Computed values

beta-Si3N4, vanadium-for-Si substitution, net spin moment: 0 μB for charge +1, 1 μB for charge 0 / HISS (remark: such values missed their lab check) / 0 K emission peak width (FWHM) for capture of a CBM electron by the +1 charge state 0.67 eV
monoclinic HfO2 (P2_1/c), interstitial Ti atom (Ti_i), net spin moment: 1 μB for charge +1, 0 μB for charge 0 / DD-r2SCAN (remark: the spin is unsure; the host also self-traps holes; such values missed their lab check) / emission FWHM at 0 K for hole capture in charge state 0 0.47 eV